Computed values

Formula & Case & Functional & Remark & sum of the Bader net atomic charges over the adsorbed molecule [e] \\
\hline
amorphous HfO$_2$ with 6.7 OH/nm² & bis(ethylcyclopentadienyl)ruthenium adsorbed on a full inhibitor layer of bis(dimethylamino)dimethylsilane (bound by SiMe2(NMe2)2 + H* → SiC4H12N* + C2H7N; 1.7 per nm²), less one molecule per cell,, simulation cell cross-section 1.19 nm² & r2SCAN+rVV10 & one patch of a glass that a learned potential made & 0.01 \\